Calculated properties

| formula | symmetry | case | method | remark | result |
|---|---|---|---|---|---|
| 2H-WS2 (P63/mmc) with Nb on 12.5% of the W sites (2.3×10²¹ cm⁻³) | - | bulk layered crystal, periodic array of neutral dopants, at the undoped r2SCAN+rVV10 lattice, no spin-orbit coupling | LAK on r2SCAN+rVV10 geometries | not checked against measurements | rigid-band EV − EF of the undoped host at the same hole density 0.759 eV; DOS at the Fermi level in the rigid-band approximation (undoped host, same hole density) 9.1e+21 per eV per cm³ |
| the (102) twin boundary in C54 TiSi2 | - | with a the shortest axis and c the longest | r2SCAN meta-GGA | not checked against measurements | excess energy of the grain boundary per unit area 1.057 J m-2; excess volume per unit area 0.13 Å |
| amorphous TiO2 with 4.1 OH per nm² | - | TiCl4 adsorbed on a full inhibitor layer of bis(dimethylamino)dimethylsilane (bound by SiMe2(NMe2)2 + H* → SiC4H12N* + C2H7N; 2.0 per nm²), 1.46 nm² cell | HSE06-D3(BJ)//r2SCAN+rVV10 | not checked against measurements; one patch of a glass that a learned potential made | ΔE_ads for the molecularly adsorbed state (negative = stable) -0.76 eV |
| amorphous indium zinc oxide (In:Zn = 1:3 in atomic ratio) with interstitial hydrogen | - | realization no. 6 of the 153-atom cell, electron chemical potential at the CBM, atomic reference ½H2 | HSE06 (relaxed in HSE06) | a learned potential made the glass; not checked against measurements | formation energy of the most favorable site in the +1 charge state -1.46 eV; formation energy at the most stable site in charge state -1 (hydride only at charge -1) 1.00 eV |
| NH2/Si(111):CH3, with each top-layer Si bonded to a single CH3 | - | molecularly adsorbed at 0.87 per nm² | r2SCAN+rVV10 | at best metastable, as a reacted form is lower in r2SCAN+rVV10; a bond of the surface opens | vacuum level shift ΔE_vac due to adsorption -0.04 eV; modulus of the adsorbate's Hirshfeld-projected spin magnetic moment 0.04 Bohr magnetons |
| amorphous InGaZnO4 | - | In atom (neighbours O at 2.11, 2.16, 2.17, 2.19 and 2.30 Å; nearest metal Zn at 3.09 Å), defect-free, quenched sample 7 | r2SCAN ΔSCF | not checked against measurements; a learned potential made the glass | XPS chemical shift ΔEb of the In 3d level relative to its mean in the defect-free film 0.58 eV |
| hydroxylated α-Al2O3(0001) slab bearing 15.3 bridge-bonded OH per nm² | - | etch step *Al + *OH + HCl(g) → *Al-Cl + H2O(g) (HCl turning OH into H2O), cell area 1.37 nm² | r2SCAN+rVV10 | - | zero-point energy change upon adsorption prior to reaction 0.06 eV; ΔE_ZPE for the reaction, from isolated reactants to isolated products 0.02 eV |
| the aqueous equilibrium [Hf(OH)4(H2O)2] + NO3⁻ + H⁺ ⇌ [Hf(NO3)(OH)3(H2O)3] | - | ligand, in any protonation state: nitrate | PBE0-D3(BJ)/SMD//B3LYP-D4 with no outer waters and a literature proton hydration energy | not checked against measurements, and ωB97M-V/SMD's mean absolute error on binding constants is 8.1 log units | log_10 K (25 °C) 1.8 |
| transition state of the gas-phase ligand metathesis of BBr3 with AlCl3 yielding BBr2Cl and AlBrCl2 | - | step 1 of the 2-step singlet mechanism | ωB97X-D3(BJ) | - | imaginary frequency ν‡ (absolute value) 162 cm-1; sum of Hirshfeld charges on the atoms of the first reactant 0.16 e |
| polar orthorhombic (Pca21) Hf0.5Zr0.5O2 with V on 12.5% of the cation sites and N on 6.25% of the anion sites | - | unstressed, disorder represented by a single Hf14Zr14V4O60N4 quasirandom cell | r2SCAN meta-GGA | not checked against measurements; the polar phase is strongly distorted; uncertain, as one strain is very soft | isotropic aggregate bulk modulus, (KV + KR)/2 167 GPa; Hill-averaged shear modulus 76 GPa |
| α-cristobalite SiO2(101) with 4.9 single silanols per nm² | - | reaction O-MoCl4* + Si2H6 → O-MoHCl3* + SiH2(SiH3)Cl (ligand swap with a co-reactant; following O-H* + MoCl5 → O-MoCl4* + HCl; the grafted Mo is bonded to one O of the surface), 1.63 nm² cell | r2SCAN+rVV10 | not checked against measurements | E_ads of the unreacted molecule (negative = bound) -0.32 eV; energy of the separated products relative to the separated reactants 0.15 eV; ΔE_rxn from the separated reactants to the adsorbed products, prior to desorption -0.50 eV; desorption energy E_des (gaseous product) 0.65 eV |
| the reaction SiCl2(CH3)2* → SiCl2CH3* + CH3* on Ir(111) | - | - | r2SCAN+rVV10//rev-vdW-DF2 | the same calculation in rev-vdW-DF2 missed its lab check; a lower path, on which other bonds change too, may exist; further bonds break past the saddle | activation energy (Ea) relative to the adsorbed reactant state 1.06 eV; Ea,app (from the gas-phase reactant) 0.30 eV |
| the reaction Ta(CH3)3Cl2(g) + 2 SiCl4(g) + 13/2 H2(g) → TaSi2(s) + 3 CH4(g) + 10 HCl(g) | - | - | rev-vdW-DF2 | this method missed its lab check, putting depositions too far uphill | electronic reaction energy ΔEr 3.64 eV; reaction free energy at 200 °C with each gas at 1 bar 1.56 eV; reaction free energy at 300 °C with each gas at 1 bar 1.08 eV; reaction free energy at 400 °C with each gas at 1 bar 0.61 eV |
| reaction Rh(CH2CHCH2)3(g) + 3/4 CH3CH2OH(g) → Rh(s) + 3 CH3CHCH2(g) + 3/4 CH2CO(g) | - | - | ωB97M-V with measured sublimation enthalpies | this method missed its lab check | 298 K reaction enthalpy -1.08 eV |
| GaN (P63mc) with Si on 6.25% of the Ga sites (2.7×10²¹ cm⁻³) | - | periodic array of neutral dopants, at the undoped r2SCAN lattice, no spin-orbit coupling | TASK on r2SCAN geometries | the same calculation in HSE06 missed its lab check | m*e,opt 0.621 mₑ; unscreened plasma frequency 2.47 eV |
| amorphous In-Ga-Zn oxide (In:Ga:Zn = 1:1:4) | - | O atom (neighbours Zn at 1.83 Å (which has 3 O), Zn at 1.92 Å (4 O), In at 2.12 Å (6 O), Zn at 2.50 Å (5 O); 3.26 Å from the defect) at an O vacancy holding one H (charge +1; as H on metal; the missing O was bonded to 1 In and 2 Zn; nearest metals Zn at 1.8 Å, In at 2.0 Å, Zn at 3.0 Å, Zn at 3.1 Å and Ga at 3.1 Å) | r2SCAN meta-GGA | such values missed their lab check; a learned potential made the glass | ¹⁷O quadrupolar coupling constant C_Q 3.80 MHz; asymmetry parameter of the nuclear quadrupole interaction 0.20 |
| gas-phase dissociation MoO2(Me-amd)⁻ → MoO2⁻ + Me-amd | - | Me-amd: N,N'-dimethylacetamidinato | ωB97M-V//ωB97X-D3(BJ) | not checked against measurements | ΔE_diss(0 K) 4.10 eV |
| β-Si3N4 | - | Fe_{Si}, charge -1, spin 5/2, about Cs symmetry, nucleus: Si with 4 N at 1.68 to 1.74 Å, 3.07 Å from the atom with the most spin | r2SCAN on HSE06 geometries | - | Voronoi atomic spin population ρ 0.015 electrons |
| Al3Sc(111) | - | L12 structure, unreconstructed | r2SCAN+rVV10 on rescaled PBEsol geometries | not checked against measurements | E_vac − EF 4.44 eV |
| the reaction Si2* → 2 Si* on Al/Ir-terminated IrAl(110) | - | - | harmonic transition-state theory on r2SCAN+rVV10//rev-vdW-DF2 | the same calculation in rev-vdW-DF2 missed its lab check on barriers; the saddle is mainly another motion than the bond's breaking | log10(k1/s⁻¹), forward step, T = 200 °C 11.2; log10(k1/s⁻¹), forward step, T = 300 °C 11.5; log10(k1/s⁻¹), forward step, T = 400 °C 11.6; log10 kb (s⁻¹ per site, unit coverages) at 300 °C 4.5 |
| cubic NiAl | Pm-3m, no. 221 | under equibiaxial tensile strain in the (110) plane, relaxed along the normal | r2SCAN meta-GGA | not checked against measurements | theoretical biaxial strength at the first true-stress peak 20.6 GPa; in-plane equibiaxial strain ΔL/L0 at the stress peak 12 %; ideal strength normalized by the biaxial modulus 0.057 |
| gaseous Ti(MeCp)Br3 | - | name: tribromo(methylcyclopentadienyl)titanium | PBE0-D3(BJ)//ωB97X-D3(BJ) | not checked against measurements | vertical ionisation energy (VIE) 8.93 eV; AIE 8.68 eV; vertical electron affinity (VEA) 1.85 eV; adiabatic electron affinity (AEA) 2.29 eV; vertical detachment energy (VDE) of the anion 2.53 eV |
| H_i defect in amorphous In-Ga-Zn oxide, cation ratio In:Ga:Zn = 2:2:1 | - | number of atoms: 168, sample index: 5 | DD-PBE0 | a learned potential made the glass; the activation energy is too high, to judge by measurements | long-range diffusion barrier relative to the most stable site, q = +1 1.45 eV |
| an O vacancy near the interface of amorphous Al2O3 on β-Ga2O3(-201) | - | 0.7 Å into the amorphous Al2O3 from interface 2, at a site bonded to 2 Al + 2 Ga, Fermi level at the VBM of β-Ga2O3, against O2 molecules | HSE06 hybrid DFT | one site in one model; a lower structure may be missing; not checked against measurements | defect formation energy in charge state +2 -2.08 eV |
| wurtzite AlN with Gd on 16.7% of the cation sites | - | (0001) film at -1% biaxial strain, one quasi-random Al40Gd8N48 cell, single domain | r2SCAN meta-GGA | not checked against measurements | C11 323 GPa; C12 144 GPa; C13 116 GPa; C33 318 GPa; C44 88 GPa |
| surface reaction CH3NH2(a) → CH3NH(a) + H(a) on the Si termination of HfSi(210) (unit cell axes b < c < a) | - | - | rev-vdW-DF2 | - | N-H bond length in the transition state (breaking bond) 1.52 Å; abs(ν_imag) at the TS, rigid slab 1173 cm-1; net QTAIM charge on the adsorbate in the transition state -0.51 e; ΔE_ZPE‡ for the forward reaction -0.22 eV |
| amorphous Si2N2O with 1.7 NH2, 3.4 OH and 3.4 NH per nm² | - | reaction O-H* + MoO2Cl2 → O-MoO2Cl* + HCl at a full inhibitor layer of (dimethylamino)trimethylsilane (bound by SiMe3(NMe2) + H* → SiC3H9* + C2H7N; 2.5 per nm²), less one molecule per cell,, 1.18 nm² cell | r2SCAN+rVV10 | one patch of a glass that a learned potential made; the slab has a lower form | d(Mo–O) of the reacting pair at the TS 2.11 Å; d(O–H) of the reacting pair at the TS 1.22 Å; d(Mo–Cl) of the reacting pair at the TS 2.42 Å; d(H–Cl) of the reacting pair at the TS 2.66 Å; d(H–N) of the reacting pair at the TS 1.33 Å |
| gas-phase dissociative ionization e⁻ + Ph → C6H4⁺ (SMILES c1ccccc#1) + H + 2 e⁻ | - | parent molecule: phenyl radical | r2SCAN-D4//ωB97X-D3(BJ) | not checked against measurements | thermochemical threshold at 0 K 13.01 eV |
| Cl in place of one Cu atom 1.8 Å below the Cu(100) surface | - | - | BEEF-vdW on rescaled rev-vdW-DF2 geometries | the same calculation in rev-vdW-DF2 missed its lab check on pure metals; metastable, as the impurity lies over 1 eV lower away from the site | substitution energy of Cl for Cu (Cl referenced to gas-phase HCl minus ½ H2, Cu to solid Cu) 2.23 eV; segregation energy relative to the equivalent site 5.4 Å below the surface (negative if this site is favored) 0.08 eV |
| gaseous WI3⁻ | - | quintet, anion of: tungsten triiodide | ωB97X-D3(BJ) | - | ω_harm (mode 1 of 6, numbered by increasing wavenumber) 21 cm-1; ω_harm (mode 2 of 6, numbered by increasing wavenumber) 47 cm-1; ω_harm (mode 3 of 6, numbered by increasing wavenumber) 52 cm-1; ω_harm (mode 4 of 6, numbered by increasing wavenumber) 154 cm-1; ω_harm (mode 5 of 6, numbered by increasing wavenumber) 200 cm-1; ω_harm (mode 6 of 6, numbered by increasing wavenumber) 212 cm-1 |
| a free-standing (100) film of 8 cation layers cut from tetragonal (P42/nmc) ZrO2 | - | indexed on a 3.6 × 3.6 × 5.2 Å cell, with 1 × (O replaced by NH) on each face per 37 Å² cell | HSE06 on r2SCAN+rVV10 geometries | not checked against measurements; it may have no barrier to the lower form; sensitive to the arrangement of H; only metastable; the k-mesh can miss a band edge | χ (bulk CBM, two-surface average) 1.48 eV |
| hydrogenated amorphous silicon carbonitride (SiCN:H) with 39% H (modelled as Si36N22C28H54) | - | reaction Si-C + HBr → Si-Br + H-C of one molecule with one Si-C bond, at one 1.91 Å bond picked as typical, with the attacked Si bonded to 1 N and 3 C, and the leaving C to 4 Si at angles of 99°, 102° and 108° to the bond | r2SCAN+rVV10 | the glass is a bond-switching model | calculated Eg(Γ) before the molecule arrives 3.89 eV |